DFT results

According to r2SCAN+rVV10, single Ni atom on freestanding 1H-MoSe₂ monolayer with one Se vacancy in the top Se layer (remark: this method missed its lab check) has a binding energy (at its deepest site, against the free atom, positive if bound) of 4.27 eV, an energy relative to the free atom (at the transition state for passing through) of -1.69 eV, an energy relative to bulk Ni (at its deepest site) of 0.58 eV, an energy relative to bulk Ni (at the transition state for passing through) of 3.16 eV, an energy relative to an adatom on the pristine sheet (at its deepest site) of -1.42 eV and an energy relative to an adatom on the pristine sheet (at the transition state for passing through) of 1.16 eV. According to RPBE on rev-vdW-DF2 geometries, one Sr atom on free-standing monolayer 1H-TaS2 with one Ta vacancy (remark: the same calculation in r2SCAN+rVV10 missed its lab check) has a binding energy (at its deepest site, against the free atom, positive if bound) of 4.91 eV and an energy relative to an adatom on the pristine sheet (at its deepest site) of -0.80 eV. According to DFT (r2SCAN), the substitutional Ti-P pair (both on Cu sites) in Cu [Fm-3m] (108-site supercell, pair separation 2.52 Å, lattice-site separation 2.53 Å, 4 common host neighbors) (remark: this method missed its lab check on indium's pairs in Cu and Ag) has a binding energy (positive if they attract) of 0.303 eV. At the HSE06+rVV10 on r2SCAN+rVV10 geometries level, one Ti adatom on free-standing graphene with an isolated C vacancy at a biaxial tensile strain of 6% (remark: the same calculation in r2SCAN+rVV10 missed its lab check) shows a binding energy (at its deepest site, against the free atom, positive if bound) of 8.89 eV, an energy relative to the free atom (at the transition state for passing through) of -7.17 eV, an energy relative to an adatom on the pristine sheet (at its deepest site) of -6.74 eV and an energy relative to an adatom on the pristine sheet (at the transition state for passing through) of -5.02 eV. According to HSE06+rVV10 on r2SCAN+rVV10 geometries, one K atom on free-standing pristine monolayer 1T-PtS2 (remark: the same calculation in r2SCAN+rVV10 missed its lab check) has a binding energy (at its deepest site, against the free atom, positive if bound) of 2.10 eV and an energy relative to the free atom (at the transition state for passing through) of 4.56 eV. According to r2SCAN+rVV10, one Hf atom on free-standing monolayer 1T-PtSe2 with one Pt vacancy (remark: this method missed its lab check; may not be converged; the atom pulls one of the sheet's from its place; a much deeper state that heals the lattice may be missing) has a binding energy (at its deepest site, against the free atom, positive if bound) of 13.00 eV and an energy relative to bulk Hf (at its deepest site) of -6.32 eV. At the RPBE on r2SCAN+rVV10 geometries level, one Pt atom on free-standing monolayer 1H-MoS2 with one S vacancy in the upper face (remark: the same calculation in r2SCAN+rVV10 missed its lab check) shows a binding energy (at its deepest site, against the free atom, positive if bound) of 4.52 eV, an energy relative to the free atom (at the transition state for passing through) of 1.36 eV, an energy relative to an adatom on the pristine sheet (at its deepest site) of -2.38 eV and an energy relative to an adatom on the pristine sheet (at the transition state for passing through) of 3.50 eV. According to rev-vdW-DF2, one Mo atom on free-standing monolayer 1H-NbS2 with two S vacancies, one in each face and as close as they can be (remark: the same calculation in r2SCAN+rVV10 missed its lab check) has a binding energy (at its deepest site, against the free atom, positive if bound) of 5.80 eV, an energy relative to the free atom (at the transition state for passing through) of -3.79 eV, an energy relative to bulk Mo (at its deepest site) of 0.96 eV, an energy relative to bulk Mo (at the transition state for passing through) of 2.97 eV, an energy relative to an adatom on the pristine sheet (at its deepest site) of -0.29 eV and an energy relative to an adatom on the pristine sheet (at the transition state for passing through) of 1.71 eV. At the HSE06+rVV10 on r2SCAN+rVV10 geometries level, Sr adatom on a free-standing 1T-SnS₂ monolayer with a nearest-neighbour S divacancy across the layer, one vacancy in the top and one in the bottom face (remark: the same calculation in r2SCAN+rVV10 missed its lab check) shows a binding energy (at its deepest site, against the free atom, positive if bound) of 5.01 eV and an energy relative to an adatom on the pristine sheet (at its deepest site) of -1.25 eV. At the r2SCAN+rVV10 level, a single Pb atom on free-standing graphene with a one-ring six-atom hole (remark: this method missed its lab check) shows a binding energy (at its deepest site, against the free atom, positive if bound) of 5.38 eV, an energy relative to the free atom (at the transition state for passing through) of -5.37 eV, an energy relative to bulk Pb (at its deepest site) of -2.28 eV, an energy relative to bulk Pb (at the transition state for passing through) of -2.27 eV, an energy relative to an adatom on the pristine sheet (at its deepest site) of -4.91 eV and an energy relative to an adatom on the pristine sheet (at the transition state for passing through) of -4.90 eV. According to HSE06+rVV10 on r2SCAN+rVV10 geometries, one Ti atom on a perfect, vacancy-free 1T-HfS₂ ML sheet (freestanding) (remark: the same calculation in r2SCAN+rVV10 missed its lab check; may not be converged) has a binding energy (at its deepest site, against the free atom, positive if bound) of 3.79 eV and an energy relative to the free atom (at the transition state for passing through) of -0.43 eV. According to r2SCAN+rVV10 on rev-vdW-DF2 geometries, one Cu atom on suspended single-layer 1H-NbS₂ with two vertically aligned S vacancies, one per face (remark: this method missed its lab check; noisy, as this method makes the sheet falsely magnetic) has a binding energy (at its deepest site, against the free atom, positive if bound) of 3.83 eV, an energy relative to the free atom (at the transition state for passing through) of -2.55 eV, an energy relative to an adatom on the pristine sheet (at its deepest site) of -0.37 eV and an energy relative to an adatom on the pristine sheet (at the transition state for passing through) of 0.90 eV. According to HSE06+rVV10 on r2SCAN+rVV10 geometries, an isolated Au atom on suspended defect-free single-layer h-BN, strained 2% biaxially in tension (remark: the same calculation in r2SCAN+rVV10 missed its lab check) has a binding energy (at its deepest site, against the free atom, positive if bound) of 0.35 eV and an energy relative to the free atom (at the transition state for passing through) of 7.91 eV. At the rev-vdW-DF2 on r2SCAN+rVV10 geometries level, one Al atom on free-standing single-layer h-BN with a one-ring hole of six atoms, mono-H-terminated at its 6 rim atoms (remark: the same calculation in r2SCAN+rVV10 missed its lab check) shows a binding energy (at its deepest site, against the free atom, positive if bound) of 0.65 eV, an energy relative to the free atom (at the transition state for passing through) of 0.40 eV, an energy relative to an adatom on the pristine sheet (at its deepest site) of -0.33 eV and an energy relative to an adatom on the pristine sheet (at the transition state for passing through) of 0.72 eV. According to HSE06+rVV10 on r2SCAN+rVV10 geometries, one Rh atom on a free-standing 1H-MoSe₂ sheet missing one complete MoSe_6 trigonal prism (remark: the same calculation in r2SCAN+rVV10 missed its lab check; includes a lasting relaxation of the sheet; the empty opening is metastable) has a binding energy (at its deepest site, against the free atom, positive if bound) of 6.26 eV and an energy relative to an adatom on the pristine sheet (at its deepest site) of -3.84 eV. According to rev-vdW-DF2 on r2SCAN+rVV10 geometries, one Re atom on free-standing pristine monolayer 1T-PtSe2 (remark: the same calculation in r2SCAN+rVV10 missed its lab check; a second code binds it more weakly) has a binding energy (at its deepest site, against the free atom, positive if bound) of 4.64 eV. According to HSE06-D3(BJ) on r2SCAN+rVV10 geometries, a single N atom on a freestanding h-BN monolayer with one B vacancy (remark: barely checked against measurements) has a binding energy (at its deepest site, against the free atom, positive if bound) of 8.60 eV, an energy relative to ½ N2 (at its deepest site) of -3.73 eV and an energy relative to an adatom on the pristine sheet (at its deepest site) of -8.40 eV. According to HSE06+rVV10 on r2SCAN+rVV10 geometries, one Sn atom on a free-standing h-BN monolayer with a four-atom vacancy (one B atom plus its three nearest neighbors removed) (remark: the same calculation in r2SCAN+rVV10 missed its lab check) has a binding energy (at its deepest site, against the free atom, positive if bound) of 1.45 eV, an energy relative to the free atom (at the transition state for passing through) of 0.24 eV, an energy relative to an adatom on the pristine sheet (at its deepest site) of -0.91 eV and an energy relative to an adatom on the pristine sheet (at the transition state for passing through) of 0.78 eV. According to rev-vdW-DF2 on r2SCAN+rVV10 geometries, free-standing pristine h-BN monolayer with one Rh adatom (remark: the same calculation in r2SCAN+rVV10 missed its lab check) has a binding energy (at its deepest site, against the free atom, positive if bound) of 1.33 eV and an energy relative to the free atom (at the transition state for passing through) of 4.06 eV. According to HSE06+rVV10 on r2SCAN+rVV10 geometries, one Mg atom on free-standing graphene with a six-atom hole (one ring) whose 6 rim atoms are replaced by N (remark: the same calculation in r2SCAN+rVV10 missed its lab check) has a binding energy (at its deepest site, against the free atom, positive if bound) of 3.95 eV and an energy relative to an adatom on the pristine sheet (at its deepest site) of -3.78 eV. According to HSE06+rVV10 on r2SCAN+rVV10 geometries, single Sn atom on freestanding 1T-SnS₂ monolayer with one S vacancy in the top S layer (remark: the same calculation in r2SCAN+rVV10 missed its lab check; a site away from the opening is lower) has a binding energy (at its deepest site, against the free atom, positive if bound) of 3.52 eV and an energy relative to an adatom on the pristine sheet (at its deepest site) of -1.24 eV. According to rev-vdW-DF2 on r2SCAN+rVV10 geometries, one Na atom on a free-standing h-BN monolayer with a four-atom vacancy (one B atom plus its three nearest neighbors removed) (remark: the same calculation in r2SCAN+rVV10 missed its lab check) has a binding energy (at its deepest site, against the free atom, positive if bound) of 0.51 eV, an energy relative to the free atom (at the transition state for passing through) of 0.04 eV, an energy relative to an adatom on the pristine sheet (at its deepest site) of -0.36 eV and an energy relative to an adatom on the pristine sheet (at the transition state for passing through) of 0.19 eV. According to RPBE on r2SCAN+rVV10 geometries, single Ir atom on unsupported 1H-phase WSe₂ monolayer with a W vacancy and three of the Se atoms bonded to it also missing, cut from the upper face (remark: the same calculation in r2SCAN+rVV10 missed its lab check) has a binding energy (at its deepest site, against the free atom, positive if bound) of 6.99 eV, an energy relative to the free atom (at the transition state for passing through) of -7.03 eV, an energy relative to an adatom on the pristine sheet (at its deepest site) of -5.14 eV and an energy relative to an adatom on the pristine sheet (at the transition state for passing through) of -5.19 eV. At the HSE06+rVV10 on r2SCAN+rVV10 geometries level, single Li atom on free-standing graphene with a six-atom vacancy (one ring removed) whose 6 edge atoms are substituted by N (remark: the same calculation in r2SCAN+rVV10 missed its lab check) shows a binding energy (at its deepest site, against the free atom, positive if bound) of 4.52 eV and an energy relative to an adatom on the pristine sheet (at its deepest site) of -3.20 eV. At the HSE06+rVV10 on r2SCAN+rVV10 geometries level, one Sb atom on free-standing monolayer graphene with a V2 defect singly H-terminated at all 4 rim sites (remark: the same calculation in r2SCAN+rVV10 missed its lab check) shows a binding energy (at its deepest site, against the free atom, positive if bound) of 0.21 eV, an energy relative to the free atom (at the transition state for passing through) of 2.43 eV, an energy relative to an adatom on the pristine sheet (at its deepest site) of -0.02 eV and an energy relative to an adatom on the pristine sheet (at the transition state for passing through) of 2.62 eV. According to RPBE on r2SCAN+rVV10 geometries, K adatom on free-standing 1H-MoS₂ monolayer with a θ = 21.8° 5-7 tilt GB featuring Mo-Mo bonds (remark: the same calculation in r2SCAN+rVV10 missed its lab check) has a binding energy (at its deepest site, against the free atom, positive if bound) of 2.60 eV, an energy relative to the free atom (at the transition state for passing through) of 5.57 eV, an energy relative to an adatom on the pristine sheet (at its deepest site) of -1.38 eV and an energy relative to an adatom on the pristine sheet (at the transition state for passing through) of 6.79 eV. At the HSE06+rVV10 on r2SCAN+rVV10 geometries level, a single Rh adatom on freestanding 1H-MoS₂ monolayer with a vertical O_S + O_S substitutional pair (remark: the same calculation in r2SCAN+rVV10 missed its lab check; a site away from the opening is lower) shows a binding energy (at its deepest site, against the free atom, positive if bound) of 2.33 eV and an energy relative to an adatom on the pristine sheet (at its deepest site) of 0.31 eV. At the HSE06+rVV10 on r2SCAN+rVV10 geometries level, one Au atom on free-standing monolayer 1T-ZrS2 with two S vacancies, one in each face and as close as they can be (remark: the same calculation in r2SCAN+rVV10 missed its lab check; the empty opening is metastable) shows a binding energy (at its deepest site, against the free atom, positive if bound) of 4.11 eV, an energy relative to the free atom (at the transition state for passing through) of -2.94 eV, an energy relative to an adatom on the pristine sheet (at its deepest site) of -2.74 eV and an energy relative to an adatom on the pristine sheet (at the transition state for passing through) of -1.57 eV. According to r2SCAN+rVV10, one Nb atom on free-standing graphene with a V_1 defect (single C vacancy) (remark: this method missed its lab check) has a binding energy (at its deepest site, against the free atom, positive if bound) of 7.97 eV, an energy relative to the free atom (at the transition state for passing through) of -3.86 eV, an energy relative to bulk Nb (at its deepest site) of -1.20 eV, an energy relative to bulk Nb (at the transition state for passing through) of 2.90 eV, an energy relative to an adatom on the pristine sheet (at its deepest site) of -6.72 eV and an energy relative to an adatom on the pristine sheet (at the transition state for passing through) of -2.62 eV. According to HSE06+rVV10 on r2SCAN+rVV10 geometries, one Cd atom on a perfect, vacancy-free 1H-WS₂ ML sheet (freestanding) (remark: the same calculation in r2SCAN+rVV10 missed its lab check) has a binding energy (at its deepest site, against the free atom, positive if bound) of 0.22 eV and an energy relative to the free atom (at the transition state for passing through) of 8.19 eV. At the r2SCAN+rVV10 level, one Mo atom on a perfect, vacancy-free 1T-SnS₂ ML sheet (freestanding) (remark: this method missed its lab check; may not be converged) shows a binding energy (at its deepest site, against the free atom, positive if bound) of 5.94 eV, an energy relative to the free atom (at the transition state for passing through) of -2.25 eV, an energy relative to bulk Mo (at its deepest site) of 0.05 eV and an energy relative to bulk Mo (at the transition state for passing through) of 3.74 eV. According to r2SCAN+rVV10, one Pd atom on free-standing graphene with a divacancy whose 4 rim atoms each carry one H (remark: this method missed its lab check) has a binding energy (at its deepest site, against the free atom, positive if bound) of 1.80 eV, an energy relative to the free atom (at the transition state for passing through) of -0.70 eV, an energy relative to bulk Pd (at its deepest site) of 2.64 eV, an energy relative to bulk Pd (at the transition state for passing through) of 3.74 eV, an energy relative to an adatom on the pristine sheet (at its deepest site) of -0.28 eV and an energy relative to an adatom on the pristine sheet (at the transition state for passing through) of 0.82 eV.